(010) InGa2Al2Sb5 surface (No. 8), 8.8 Å film
functional: optPBE-vdW
IP: 4.86 eV

HfSn3S4Se4 (No. 8), ultrathin sheet, 1 layer
functional: r²SCAN+D3(BJ)
formation energy per atom: -0.70 eV/atom